r2SCAN+rVV10 gives InMn₂CuS₄ (space group I-42m) an E_f of -0.9 eV per atom.
DFT-PBEsol gives ordered In₀.₅Ga₀.₅AlO₃ (space group R-3) an E_f of -2.3 eV per atom.
hybrid DFT (HSE06) gives LaPd2In (space group R-3m) an E_f of -1.0 eV per atom.
DFT (r2SCAN) gives Cu₂BiLaO₂Te₂ (space group P4mm) an E_f of -1.3 eV per atom.
DFT (LDA) predicts that AgPt2Cu (space group Pmmm) has an E_f of 0.0 eV per atom.
DFT (r2SCAN) predicts that Ti₅NbC₆ (space group P-3m1) has an E_f of -1.0 eV per atom.
r2SCAN+D3(BJ) gives Al₂LaSi₂ (space group P-3m1) an E_f of -0.5 eV per atom.
DFT-PBEsol predicts that antiperovskite Rb3AuO (space group Pm-3m) has an E_f of -0.6 eV per atom.
DFT-PBEsol predicts that HfSc₂Se₄ (space group Cmmm) has an E_f of -1.6 eV per atom.
hybrid DFT (HSE06) predicts that AlCu₂Ru (space group Pmmm) (remark: doubtful: it includes the strain energy of another functional's geometry) has an E_f of -0.3 eV per atom.
DFT (r2SCAN) predicts that Ca₃PIBr₂ (space group P4/mmm) has an E_f of -2.0 eV per atom.
SevenNet-0 (machine-learned potential) gives ZnAl₂GeO₆ (space group R3) an E_f of -2.3 eV per atom.
MACE-MPA-0 (machine-learned potential) gives MgPb₄Se₂Te₃ (space group R3m) an E_f of -0.6 eV per atom.
DFT-PBEsol gives ordered Ba₀.₅Sr₀.₅LaAu₄ (space group Immm) an E_f of -0.7 eV per atom.
r2SCAN+rVV10 gives Ga₂AuCuS₄ (space group I-4) (remark: doubtful: it includes the strain energy of another functional's geometry) an E_f of -0.6 eV per atom.
TM gives ZnAgZr₂ (space group Pmm2) (remark: doubtful: it includes the strain energy of another functional's geometry) an E_f of -0.1 eV per atom.
rev-vdW-DF2 predicts that ScCaB₄ (space group P6/mmm) has an E_f of -0.6 eV per atom.
vdW-DF-C09 gives ScLuAsTe (space group R3m) an E_f of -1.4 eV per atom.
DFT (r2SCAN) predicts that Mo5WCo2 (space group P-4m2) has an E_f of 0.1 eV per atom.
optPBE-vdW predicts that SrIrCoSi2 (space group I-4m2) has an E_f of -0.7 eV per atom.
r2SCAN+D3(BJ) predicts that TaAlCaSrO₆ (space group F-43m) has an E_f of -3.4 eV per atom.
DFT-PBEsol predicts that CdCaSrTeO₆ (space group Cm) has an E_f of -2.0 eV per atom.
PBEsol+D3(BJ) predicts that Al₂GeS (space group I-42d) (remark: doubtful: it includes the strain energy of another functional's geometry) has an E_f of -0.4 eV per atom.
rVV10 predicts that Hg₂Ca₃P₄ (space group C2/m) (remark: doubtful: it includes the strain energy of another functional's geometry) has an E_f of -0.7 eV per atom.
r2SCAN+SOC gives ScGeS (space group P4/nmm) an E_f of -1.3 eV per atom.
DFT (LDA) gives ordered Sn₀.₅Ge₀.₅S₀.₂₅Te₀.₇₅ (space group R3m) (remark: doubtful: it includes the strain energy of another functional's geometry) an E_f of -0.2 eV per atom.
rev-vdW-DF2 predicts that Cs4Ag2CuAuTe4 (space group Imm2) has an E_f of -0.7 eV per atom.
MACE-MPA-0 (machine-learned potential) gives Ta₄Nb₃HfGe₄ (space group Amm2) an E_f of -0.4 eV per atom.
DFT (r2SCAN) predicts that Mo₂NbSiC₄ (space group P3m1) has an E_f of 0.1 eV per atom.
rev-vdW-DF2 gives RuTa₃ (space group P4/mmm) an E_f of -0.3 eV per atom.
DFT (r2SCAN) gives AgK₃Br₃I (space group Cm) an E_f of -1.6 eV per atom.
DFT-PBEsol gives chalcopyrite Ga₀.₅Al₀.₅N an E_f of -1.1 eV per atom.